According to PET-OMAD-S (machine-learned potential), Sn6Ge3PbSi2 (C2) has a formation energy of 0.11 eV/atom.
At the DFT-PBE level, In3AlN4 (C2/m) (remark: doubtful: it includes the strain energy of another functional's geometry) shows a formation energy of -0.09 eV/atom.